{"formula": "tungsten carbide", "sg": "No. 187", "case": "unsupported (0001) film with a thickness of 0.71 nm, made, 5 atomic layers, W-terminated on both sides, ordered Cl adlayer of 6.8 atoms/nm² on the top surface", "xc": "PBEsol on rescaled r²SCAN geometries", "remark": "this method missed its lab check on elements' work functions", "work function Φ averaged over both faces [eV]": 4.23}
{"formula": "adlayer of MeCp on Al-terminated D023-ZrAl3(110)", "case": "simulation cell of 2.45 nm² in the surface plane", "xc": "rev-vdW-DF2", "remark": "lies above a mixture of thinner and denser layers in rev-vdW-DF2", "work function at a coverage of 3.3 per nm² [eV]": 3.83, "layer-averaged Bader charge of the adsorbates at a surface density of 3.3 nm⁻² [e]": -0.77}
{"formula": "TaC", "sg": "Fm-3m", "case": "free-standing 0.61 nm diameter [111] nanowire, 20 atoms per repeat, as Ta10C10", "xc": "RPBE on rescaled r²SCAN geometries", "remark": "this method missed its lab check on elements' work functions", "work function Φ [eV]": 3.56}
{"formula": "clean Ru(0001) surface after uptake of 4.0 I atoms/nm²", "case": "lateral cell area of 0.76 nm²", "xc": "r²SCAN+rVV10", "remark": "this method missed its lab check on level shifts", "Φ [eV]": 4.29, "Φ(modified) − Φ(unmodified) [eV]": -0.78}
{"formula": "tantalum mononitride", "sg": "No. 187", "case": "unsupported (0001) film with a thickness of 3.03 nm, made, atomic layers: 21, termination: Ta on both faces", "xc": "RPBE on rescaled r²SCAN geometries", "remark": "this method missed its lab check on elements' work functions", "work function Φ [eV]": 4.95}
{"formula": "clean Mo(100) surface after uptake of 20.2 H atoms/nm²", "case": "lateral cell area of 0.79 nm²", "xc": "r²SCAN+rVV10", "remark": "r2SCAN+rVV10's magnetism here may be an artefact; this method missed its lab check on level shifts", "Φ [eV]": 5.38, "Φ(modified) − Φ(unmodified) [eV]": 1.23}
{"formula": "initially bare W(100), after adsorbing 30.0 F per nm²", "case": "0.80 nm² cell", "xc": "rev-vdW-DF2//r²SCAN+rVV10", "remark": "a rebuilt layer, which a real surface needn't reach; r2SCAN+rVV10 missed its lab check on level shifts; r2SCAN+rVV10's magnetism here may be an artefact", "Φ [eV]": 5.60, "Φ(modified) − Φ(unmodified) [eV]": 1.03}
{"formula": "zirconium disilicide", "sg": "No. 63", "case": "freestanding [100]-oriented nanowire, 0.59 nm in diameter,, 6 atoms/cell, cell formula Zr₂Si₄", "xc": "PBEsol on rescaled r²SCAN geometries", "remark": "this method missed its lab check on elements' work functions", "work function Φ [eV]": 3.84}